| compound | system | theory | remark | E_seg vs. substitutional solute in bulk CoSi2 (E_seg < 0: segregation favored) [eV] |
|---|---|---|---|---|
| Sb replacing Si at the Σ3 (112)[1-10] symmetrical tilt grain boundary in C1 CoSi2 | Si-site substitution at the site of greatest compression, GB area per solute 1.04 nm² | r2SCAN meta-GGA | not checked against measurements | -0.16 |